{"compound": "Cl5In7Te8", "space_group": "No. 150", "method": "r2SCAN+rVV10", "formation energy from the elements [eV per atom]": -0.63}
{"compound": "zirconium molybdenum germanide Zr4MoGe3", "space_group": "No. 140", "method": "r2SCAN", "formation energy from the elements [eV per atom]": -0.75}
{"compound": "KPt4Si4", "space_group": "I422", "method": "r2SCAN", "formation energy from the elements [eV per atom]": -0.55}
{"compound": "intermetallic HfCuAu", "space_group": "No. 129", "method": "r2SCAN", "formation energy from the elements [eV per atom]": -0.33}
{"compound": "tin silicide SnSi9", "space_group": "No. 2", "method": "r2SCAN+rVV10", "formation energy from the elements [eV per atom]": 0.05}
{"compound": "PbCl2-type barium fluoride", "method": "r2SCAN", "formation energy from the elements [eV per atom]": -4.16, "experimental value": "BaF2 (Fm-3m): formation enthalpy = -1207.1 kJ/mol (298 K)"}
{"compound": "Rh2Ge", "space_group": "Fm-3m", "method": "r2SCAN", "formation energy from the elements [eV per atom]": -0.41}
{"compound": "As3O15Ta2V", "space_group": "No. 9", "method": "r2SCAN+D4", "formation energy from the elements [eV per atom]": -2.13}
{"compound": "Be2MgS2Se", "space_group": "No. 44", "method": "r2SCAN+rVV10", "formation energy from the elements [eV per atom]": -1.22}
{"compound": "Ca7Re8O32", "space_group": "P-4", "method": "r2SCAN", "formation energy from the elements [eV per atom]": -2.30}
{"compound": "lithium scandium zirconium nitride Li2Sc3Zr5N9", "space_group": "No. 6", "method": "r2SCAN", "formation energy from the elements [eV per atom]": -1.78}
{"compound": "intermetallic LuRh2Pb", "space_group": "No. 225", "method": "PBEsol", "formation energy from the elements [eV per atom]": -0.55}